First-principles data

At the PBEsol level, the (110) cubic AlFeRuTi surface (F4̄3m) (6.3 Å thin film) shows a work function of 4.6 eV.

According to mTASK, neutral Ta_Zr in a sheet of Se₆TaZr₂ (36-atom supercell) has a density of states within about 0.4 eV of the Fermi level of 0.353 states/eV per atom.

According to r2SCAN, neutral Sb_As (site 1 of 4) in monoclinic Al₇As₄Sb₃ (Cm) (28-atom cell, chemical potentials of the pure elements) has a defect formation energy of 0.7 eV.

At the HSE06 level, Fe-langasite Ba₃Fe₃O₁₄Si₂Ta (remark: not the ground state) shows a theoretical widest gap near the Fermi level of 3.861 eV, a theoretical gap between filled and empty levels of 3.861 eV and a largest spin moment on one atom of 4.001 μB.

At the PBEsol+DMFT level, Ba_Sr (site 2 of 2) in trigonal O₉RuSr₃Ti₂ (P3̄m1) (site fraction 1/6) shows a largest lasting moment of a d shell in the paramagnet of 1.617 μB and a largest instantaneous moment of a d shell of 2.018 μB.

At the PBEsol level, AlB2-type B₂Hf shows a theoretical band gap of 0.0 eV. In experiments on it, the band gap is 0 eV (a metal, no gap).

According to r2SCAN, a neutral Ti-on-Al antisite (next to 8 Al and 4 Mo) in Ti2MoAl5 (P4/mmm) (32-atom cell) has a mean outward shift of the defect site's first shell of neighbours of 0.033 Å and a largest shift of a host atom of 0.143 Å.

According to r2SCAN, monoclinic CaGeO₉Sn₃ (C2) (remark: doubtful) has a hole mass (harmonic mean over directions) of 4.718 m_e.

At the LDA level, the (100) surface of TlNi3O6 (C2/m) (9.4 Å film) (remark: doubtful: it includes the strain energy of another functional's geometry) shows a surface energy of 1.2 J/m².

According to PBEsol, neutral V_Ta (site 4 of 5) in tetragonal ordered Ta₇W₀.₅Mo₀.₅ (P4/mmm) (32-atom supercell) has a density of states within about 0.4 eV of the Fermi level of 1.135 states/eV per atom.

At the HSE06 level, neutral V_N (site 1 of 2) in trigonal Al₂NP (P3m1) (32-atom supercell) (remark: doubtful) shows a net spin moment of the cell of 0.500 μB and a largest spin moment on one atom of 0.038 μB.

According to PBEsol, In_Ge in monoclinic GeO₄Sr₂ (P2₁/c) (site fraction 1/4) has a theoretical gap between filled and empty levels of 0.606 eV.

According to r2SCAN, Hf_Sc (site 1 of 3) in monoclinic S₅Sc₅Si (C2/m) (site fraction 1/20) has a density of states within about 0.4 eV of the Fermi level of 0.236 states/eV per atom.

According to HSE06, monoclinic Ag₂Au₄Sn₃ (C2/m) has an energy of formation of -0.1 eV per atom.

According to r2SCAN, Sc_Al in C11b AlCr₂ (site fraction 1/9) has a lattice constant a of 2.941 Å, a lattice constant c of 8.742 Å, a mean distance from the doped site to its 14 nearest neighbours of 2.774 Å and a change in volume per atom of 2.080 %.

According to HSE06, elpasolite CrF₆K₂Na has a net moment of 0.3 μB per atom.

According to PBEsol, Pt2Al (Pnma) has a volume of 14 Å³ per atom.

According to r2SCAN-L, orthorhombic Al₄Au₇Hf₄Pt (Imm2) (mid pair) has a density of states within about 0.4 eV of the Fermi level of 0.292 states/eV per atom.

At the PBEsol level, the (112̄0) trigonal AsB₃P₂ surface (P3m1) (8.1 Å thin film) shows a surface energy of 2.0 J/m².

According to PBEsol+U, Y_Ca in monoclinic CaCr₂O₆ (C2/m) (site fraction 1/4) has a net spin moment of the cell of 9 μB and a largest spin moment on one atom of 1.584 μB.

At the SCAN+rVV10 level, Si substituting for Pt in A15 Nb3Pt (Pm-3n) (1 in 8) shows a density of states within about 0.4 eV of the Fermi level of 0.883 states/eV per atom.

According to r2SCAN, the (010) orthorhombic CuSr₂ surface (Pnma) (6.4 Å thin film) has a mean distance to the nearest neighbour of 2.889 Å, a distance between the film's outermost nuclei of 4.425 Å and a shortest distance between two atoms of 2.411 Å.

At the PBEsol level, tetragonal As₄CdSi₂Zn (I4̄) shows a hole mass (harmonic mean over directions) of 0.154 m_e, a shear modulus (Hill average) of 37.70 GPa, a Young's modulus (Hill average) of 96.05 GPa, an elastic constant C11 of 107.2 GPa, an elastic constant C12 of 51.59 GPa and an elastic constant C13 of 55.00 GPa.

At the PBEsol level, a (11-20) film of TlCdInBr6 (about 10 Å thick, with I for the outermost Br) shows a theoretical band gap of 2.5 eV.

At the r2SCAN level, Zn_Cd (site 4 of 6) in rhombohedral Cd₆HgS₄Se₃ (R3m) (site fraction 1/18) shows a lattice constant a of 4.223 Å, a lattice constant c of 72.37 Å, a mean distance from the doped site to its 4 nearest neighbours of 2.434 Å and a change in volume per atom of -1.140 %.

According to WC, neutral Ag_Au (site 4 of 4) in triclinic Ag₄Au₇Pd (P1̄) (24-atom cell, chemical potentials of the pure elements) (remark: doubtful: it includes the strain energy of another functional's geometry) has a defect formation energy of 0.0 eV.

According to HSE06, the (001) orthorhombic MnPRh surface (Pnma) (10.5 Å thin film) has a density of states within about 0.2 eV of the Fermi level of 0.272 states/eV per atom, a spin polarisation near the Fermi level of 3.76 % and a largest spin moment on one atom of 4.064 μB.

At the r2SCAN level, orthorhombic CuMoRu₅W (Amm2) shows a volume of 14 Å³ per atom.

At the LDA level, monoclinic GaInSTe (Pm) shows a theoretical widest gap near the Fermi level of 0.777 eV and a theoretical gap between filled and empty levels of 0.777 eV.

According to HSE06, Ca2TaPt3Ge4 (P-4m2) has a density of states within about 0.4 eV of the Fermi level of 0.311 states/eV per atom.

At the HISS level, orthorhombic Cu₂S₃Sn (Fdd2) shows a theoretical smallest direct gap of 0.973 eV.

At the HISS+SOC level, a sheet of Te2O3F2 (P-1) (2 layers) shows a theoretical band gap of 5.4 eV.